[r2SCAN] La2InGe2 in P4/mbm, Zr substituting for La, doped with 25% zirconium: lattice parameter along the a axis = 7.689 Å, length of lattice vector c = 4.198 Å, mean distance between the dopant and its 15 nearest neighbours = 3.399 Å, relative change in volume per atom = -6.375 %
[r2SCAN] ordered In0.25Ga0.75N in R3m, Cd substituting for In, 1 in every 4 substituted: lattice parameter along the a axis = 3.256 Å, length of lattice vector c = 32.53 Å, mean distance between the dopant and its 4 nearest neighbours = 2.174 Å, relative change in volume per atom = -0.068 %
[PBEsol] NaRaIrH6 in F-43m: isotropic Poisson ratio (VRH) = 0.365, isotropic aggregate VP = 2.831 km s⁻¹, polycrystalline shear wave velocity = 1.303 km s⁻¹, ΘD (elastic) = 182.9 K
[HSE06] Cs2PbSbH in P21/m, (010) surface, 13.9 Å film (remark: doubtful: the run may have ended in a false, metastable or unconverged electronic or spin state): electron affinity χ = 2.03 eV
[HSE06] ordered Rb2Te0.5S0.5Se2 in Cm: mixing enthalpy with respect to Cmc21 Rb2TeSe2 and Cmc21 Rb2SSe2 = 2.124 meV atom⁻¹
[TPSS] Sc2CSe in R3m, (11-20) surface, 5.6 Å film (remark: doubtful: it includes the strain energy of another functional's geometry): surface energy γ = 0.75 J/m2
[HSE06] SrHfO3 in R-3c: computed maximum bandgap in the neighbourhood of the Fermi energy = 5.760 eV, computed highest occupied to lowest unoccupied eigenvalue gap = 5.760 eV; vs experiment: SrHfO3 (cubic perovskite, Pm-3m): band gap = 6.1 eV
[r2SCAN] YRh2B2C (100) surface in I4/mmm, d_slab = 5.6 Å: near-Fermi-level density of states (DOS, window half-width ≈ 0.2 eV) = 0.342 states/eV per atom